Computed values

Ni3Al (Pmmn), (100) surface, 4.0 Å film by HSE12s (remark: doubtful: it includes the strain energy of another functional's geometry) -> surface energy 1.9 J/m²
CoPdSi4 (R-3m, #166), (11-20) surface plane, t_film = 3.9 Å by PBEsol -> surface energy 1.5 J/m²
Mn5Rh (P-62m, #189), (10-10) surface plane, t_film = 11.3 Å by PBEsol (remark: doubtful: the cells may be in different spin or electronic states, so their differences needn't come from the stated change) -> surface energy 3.6 J/m²
Pd (Fm-3m), (311) surface, 10.5 Å film by CHGNet 0.3.0 (machine-learned potential) -> surface energy 1.2 J/m² [measured: Pd (fcc, Fm-3m): mean surface energy = 2.1 J/m²]
La3P2 (R-3m, #166), (11-20) surface plane, t_film = 4.1 Å by r2SCAN -> surface energy 0.9 J/m²
VW2Ge3Si3 (I4mm, #107), (110) surface plane, t_film = 4.6 Å by MACE-MPA-0 (machine-learned potential) -> surface energy 1.4 J/m²
TiWSi4 (C2/m, #12), (001) surface plane, t_film = 14.1 Å by r2SCAN -> surface energy 1.4 J/m²
MgHg2S3 (Cmc2_1, #36), (100) surface plane, t_film = 6.1 Å by r2SCAN -> surface energy 0.2 J/m²
TiCu2 (P6_3/mmc, #194), (10-10) surface plane, t_film = 8.3 Å by PET-OMat-S (machine-learned potential) -> surface energy 1.7 J/m²
BaMg2Zn2Ge2 (R-3m, #166), (11-20) surface plane, t_film = 6.7 Å by PET-OMat-S (machine-learned potential) -> surface energy 0.5 J/m²
Rh2Ni3 (Immm, #71), (001) surface plane, t_film = 12.8 Å by r²SCAN+rVV10 -> surface energy 2.6 J/m²
TaP (I4_1md, #109), (100) surface plane, t_film = 5.0 Å by r²SCAN+SOC (remark: doubtful: it includes the strain energy of another functional's geometry) -> surface energy 2.9 J/m²
K3VO4 (I-42m, #121), (100) surface plane, t_film = 8.3 Å by BLYP (remark: doubtful: it includes the strain energy of another functional's geometry) -> surface energy 0.5 J/m²
Hf4C3 (R-3m, #166), (10-11) surface plane, t_film = 14.1 Å by N12 (remark: doubtful: it includes the strain energy of another functional's geometry) -> surface energy 3.4 J/m²
TiTa2NbC4 (I-4m2), (100) surface, 11.0 Å film by r2SCAN -> surface energy 1.8 J/m²
ordered Cd0.5Hg0.5S (P-4m2, #115), (100) surface plane, t_film = 6.2 Å by PBEsol -> surface energy 0.4 J/m²
ScAl2Si2 (P-3m1, #164), (11-20) surface plane, t_film = 10.3 Å by rev-vdW-DF2 (remark: doubtful: it includes the strain energy of another functional's geometry) -> surface energy 1.2 J/m²
V4NiGa (Cmmm), (100) surface, 7.8 Å film by HSE06 (remark: doubtful: it includes the strain energy of another functional's geometry) -> surface energy 2.5 J/m²
IrIn2O6 (P4_2/mnm, #136), (001) surface plane, t_film = 4.9 Å by LDA (remark: doubtful: it includes the strain energy of another functional's geometry) -> surface energy 2.0 J/m²
Zr6MoRh (I4/mmm), (100) surface, 7.0 Å film by r2SCAN -> surface energy 1.7 J/m²
Sc2PdCu2 (I4/mmm, #139), (110) surface plane, t_film = 11.6 Å by r²SCAN+SOC (remark: doubtful: it includes the strain energy of another functional's geometry) -> surface energy 1.4 J/m²
InAlBP3 (P3m1), (11-20) surface, 7.4 Å film by r2SCAN -> surface energy 0.5 J/m²
RbCO2 (Pbam, #55), (010) surface plane, t_film = 16.9 Å by LDA (remark: doubtful: it includes the strain energy of another functional's geometry) -> surface energy 1.5 J/m²
SrPtZn (P4/nmm, #129), (100) surface plane, t_film = 6.5 Å by HSE06 (remark: doubtful: it includes the strain energy of another functional's geometry) -> surface energy 0.8 J/m²